| crystal | symmetry | theory | modulus of elasticity in shear [GPa] | E-modulus [GPa] | negative ratio of transverse to axial strain | mass per unit volume [g/cm^3] | bulk modulus under hydrostatic loading [GPa] | universal anisotropy | experiment |
|---|---|---|---|---|---|---|---|---|---|
| LaCoF5 | C2/c | r2SCAN+U | 24.8 | 67.4 | 0.36 | 4.24 | 79.9 | 6.6 | - |
| Cu5Au2Zn4 | C2/m | DFT (r2SCAN) | 35.6 | 98.5 | 0.38 | 11 | 140 | 2.8 | - |
| Ag2Al2SnS6 | C2/m | DFT (r2SCAN) | 15.6 | 41.0 | 0.31 | 3.98 | 14.0 | 87 | - |
| Ni6SnTeSe | I4mm | DFT (r2SCAN) | 55.5 | 146 | 0.31 | 8.69 | 129 | 0.13 | - |
| Rb2NaIrCl6 | P-3m1 | r2SCAN+rVV10 | 6.9 | 17.7 | 0.28 | 3.70 | 12.9 | 4.5 | - |
| Hf2TiTe4 | C2/m | r2SCAN+rVV10 | 39.4 | 96.7 | 0.23 | 8.38 | 58.2 | 0.80 | - |
| Hf2Be17 | P6_3/mmc | DFT (r2SCAN) | 158 | 340 | 0.08 | 4.83 | 133 | 0.01 | Hf2Be17 (rhombohedral, R-3m): density 4.78 g/cm³ (X-ray density) |
| Ba2Ag2Ga3 | C2/m | DFT (r2SCAN) | 18.5 | 47.4 | 0.28 | 6.43 | 34.3 | 1.2 | - |
| Ba3AlSe4Cl | Pnma | r2SCAN+rVV10 | 18.0 | 46.8 | 0.30 | 4.81 | 39.1 | 0.21 | - |
| SrGa3Al | I4mm | DFT (r2SCAN) | 27.3 | 70.6 | 0.30 | 5.05 | 57.2 | 0.35 | - |
| AgPdPt2O6 | Cmmm | DFT (r2SCAN) | 59.9 | 164 | 0.37 | 9.98 | 206 | 2.2 | - |
| LaRh2In5 | Immm | DFT (r2SCAN) | 25.3 | 68.7 | 0.36 | 8.45 | 77.0 | 1.3 | - |